Calculated properties

[harmonic transition-state theory on r2SCAN+rVV10//rev-vdW-DF2] Ir(hfac)(CO)2* → Ir(hfac)(CO)* + CO* on Ir(111) with 15.5 Zn atoms nm⁻² preadsorbed, 1.61 nm² cell, hfac: hexafluoroacetylacetonate (remark: the same calculation in rev-vdW-DF2 missed its lab check on clean surfaces' barriers; may be too fast, as any rise to the separated fragments isn't counted): log10 k_fwd (s⁻¹) at 200 °C = -0.3, log10 k_fwd (s⁻¹) at 300 °C = 2.1, log10 k_fwd (s⁻¹) at 400 °C = 3.7, log10 of the reactive uptake coefficient per gas-surface collision at T = 300 °C = -1.6